crystal, symmetry, system, method, density of electronic states g(E) within roughly 0.2 eV on either side of the Fermi level [states/eV per atom], strain energy Es [meV/atom], longitudinal stress in uniaxial tension (+) or compression (−) [GPa]
Au3RhHf2, "P4mm, No. 99", uniaxial [110] strain of +1%, r2SCAN, 0.408, 1.342, 2.480